MoS3TeW (P-6m2), Br_S defect (site 1 of 3), on 1 of 18 sublattice sites; PET-OMat-S (machine-learned potential) (remark: doubtful: it includes the strain energy of another functional's geometry); substitution energy 1.31 eV
MoS4W (P-6m2), As_S defect (next to 3 W), on 1 of 16 sublattice sites; r²SCAN+rVV10; substitution energy 2.24 eV